Simulation summary

cubic TiRhCuGa in #216, -1.2% equibiaxial strain in (111) by DFT-HSE06 → calculated band gap 0.00 eV
rhombohedral Y₂PbSnO₆ in #148 by DFT-HSE06 → calculated band gap 4.39 eV
tetragonal Ba₂AsCl in #123 by rSCAN → calculated band gap 0.00 eV
monoclinic Co₂P₂O₇ in #12 by PBEsol+DMFT → calculated band gap 5.37 eV
cubic LiScCuAl in #216, lattice parameters set to LiScAuAl values by HSE12s → calculated band gap 0.00 eV
tetragonal MgAlGaSnAs₄ in #82, pressure: 4 GPa by DFT-HSE06 → calculated band gap 1.87 eV
monoclinic ZrVSi₂O₇ in #5 by DFT-HSE06 → calculated band gap 2.82 eV
BP in P-6m2 by WC → calculated band gap 0.00 eV [lab value: BP (adamantine, F-43m): band gap 2.0 eV (300 K)]
cubic ScMnFe₄ in #216 by LDA+SOC → calculated band gap 0.00 eV
rhombohedral Li₂TlPBr₆ in #148 by GAM → calculated band gap 2.10 eV
Au2In2PdSb in R3m by DFT-HSE06 → calculated band gap 0.00 eV
CsClF6 in R-3, -0.8% biaxial strain in the (0001) plane by DFT-HSE06 → calculated band gap 4.58 eV
rhombohedral BiAlO3 in R3c by DFT (LDA) → calculated band gap 2.58 eV
tetragonal Ba₂SrNAs in #123 by HISS+SOC → calculated band gap 0.69 eV
orthorhombic TiIrCu in #63, pressure: 7.5 GPa by LDA (VWN) → calculated band gap 0.00 eV
TaB in Cmcm by TM → calculated band gap 0.00 eV [lab value: band gap 0 eV (a metal, no gap)]